Simulation summary

1. monoclinic PrSm₃S₆ in P2₁/m: r2SCAN+rVV10 energy separation between the two highest valence bands 0.36 eV
2. orthorhombic Cu₂ZnSnSe₂S₂ in Fmm2: r²SCAN energy separation between the two highest valence bands 0.00 eV